compound	space group	theory	result
Ag2PbMgCl6	R3	r2SCAN+rVV10	electric field gradient V_zz at Pb 3.01 ×10²¹ V/m²; asymmetry parameter η of the Pb EFG tensor 0.00; electric field gradient V_zz at Mg 0.016 ×10²¹ V/m²; asymmetry parameter η of the Mg EFG tensor 0.00; magnitude of the Mg quadrupole coupling constant 0.075 MHz; highest zero-field quadrupole resonance frequency of the Mg nuclei 0.022 MHz
antiperovskite Mn3SnN	Pm-3m, No. 221	r²SCAN	electric field gradient V_zz at Mn -6.50 ×10²¹ V/m²; asymmetry parameter η of the Mn EFG tensor 0.28; magnitude of the Mn quadrupole coupling constant 51.9 MHz; highest zero-field quadrupole resonance frequency of the Mn nuclei 15.3 MHz; electric field gradient V_zz at Sn 4.63 ×10²¹ V/m²; asymmetry parameter η of the Sn EFG tensor 0.00